Simulation summary

Formula, Space group, Theory, Average bond length from Te to its 3 closest atoms [Å]
monoclinic TaHf₂S₄Te₂, Cm, r²SCAN+D3(BJ), 2.890